Simulation summary

According to r2SCAN+rVV10, monoclinic P21/c Hf0.5Zr0.5O2 co-doped with Ba (3.12%) and Ta (6.25%) on the cation sublattice (stress-free, one quasi-random Zr15Hf14Ta2BaO64 cell) (remark: not checked against measurements) has an ε∞ (mean) of 4.81.
At the DD-PBE0 level, a substitutional chlorine impurity (Cl_O) in amorphous In-Ga-Zn-O of composition In:Ga:Zn = 1:1:2 (at an O site originally bonded to Zn at 1.94 Å, Zn at 2.00 Å, In at 2.12 Å, Ga at 2.14 Å) (remark: a learned potential made the glass; not checked against measurements; one site in one model; includes a lasting rearrangement of the glass) shows a reaction energy ΔE for V_O (charge 0) + ½Cl2 → filled site (charge +1) with EF at the conduction band minimum (negative if favourable) of -1.53 eV and a reaction energy ΔE for V_O (charge +2) + ½Cl2 → filled site (charge +1) with EF at the conduction band minimum (negative if favourable) of -3.53 eV.
At the LAK with a full core hole on r2SCAN geometries level, an O atom (neighbours In at 2.15 Å (which has 6 O), In at 2.19 Å (6 O), In at 2.24 Å (6 O), In at 2.56 Å (6 O)) in a-In–Ga–Zn–O with cation ratio In:Ga:Zn = 3:2:1 (defect-free, quenched sample 3, 1 eV broadening, energy scale calibrated to ZnO's measured peak) (remark: such values missed their lab check; a learned potential made the glass) shows an onset energy of the oxygen K-edge NEXAFS spectrum at the 0.25 Mb level of 531.14 eV, a centre of gravity of the oxygen K-edge X-ray absorption spectrum over 528–548 eV of 538.06 eV, a location of the 1st of 2 maxima in the O K-edge absorption cross-section of 533.0 eV and an energy of the 2nd of 2 peaks in the O K-edge XANES of 537.9 eV.
According to HSEsol, the F-Sc pair (F_O–Sc_Hf) in baddeleyite-type HfO2 (in its lowest form at each charge) (remark: one charge would lose its carrier to a band; not checked against measurements) has a (0/-) defect level above the top of the valence band of 5.68 eV, a pressure dependence of the (0/-1) level above EV, d(ET − EV)/dP of 25 meV/GPa and a shift per unit pressure of the (0/-1) trap depth measured from the conduction band edge, EC − ET of -14 meV/GPa.
At the DFT-r2SCAN level, a Ta-for-Ni substitution (Ta_Ni) in Ni2Si [Pnma, orthorhombic] (the lowest of the inequivalent sites) shows a QTAIM atomic charge q(Ta) of 1.21 e, a magnetic moment on the Ta atom of 0 μB, a V_rel of 10.7 Å3, a nearest Ta–Si separation of 2.52 Å and a nearest Ta–Ni separation of 2.60 Å.
At the DFT (LDA) level, polar orthorhombic (Pca21) HfO2 with Nd on 6.25% of the cation sites and compensating vacancies on 1.56% of the O sites ((001) film at -2% biaxial strain, one quasi-random Hf30Nd2O63 cell, uniform polarization reversal with the polar and spacer layers swapping roles) (remark: not checked against measurements) shows a ΔEsw (switching barrier) of 63.7 meV per formula unit, an energy of the polarization-reversed state with respect to the starting state, for a fixed dopant arrangement of 33.3 meV per formula unit and a spontaneous polarization Ps (half the switched charge along c) of 55.6 μC cm⁻².
According to HISS, Mn on Ga's site next to Sn on Ga's site in wurtzite GaN [P63mc] (net spin 4 μB at charge +1 and 5 μB at charge 0) (remark: such barriers missed their lab check, and real ones can be far lower) has an Eb,n (classical, CC diagram, q = +1 before capture) of 1.11 eV, an electron capture barrier from Marcus theory (initial charge state +1) of 1.32 eV, a ΔEb for hole capture, q = 0 (classical, from potential energy curves along the configuration coordinate) of 0.17 eV and a Marcus barrier for valence-band hole capture by the 0 charge state of 0.09 eV.
According to r2SCAN-D4/SMD//B3LYP-D4, the breaking of the Hf-O bond in a cluster model of HfO2, HfF3-OHf(OH)3, by aqueous H2O2 along a pathway that preserves the latter's O-O bond (3 further explicit waters, etchant at 1 mol/L, a path on which the metal first binds the new group) (remark: this method missed its lab check; in ωB97M-V/SMD it lies below a neighboring minimum, so is no barrier from that side; includes the metal's uptake of water; the metal may hold too few waters; forms with a further bridge, which can be much lower, were left out) has a TS3 free energy referenced to the free reactants (H transfer, 25 °C) of -142.5 kJ mol⁻¹.